Simulation summary

r2SCAN+D3(BJ) predicts that monoclinic CsKO4P2 (C2) has a calculated smallest direct gap of 3.252 eV.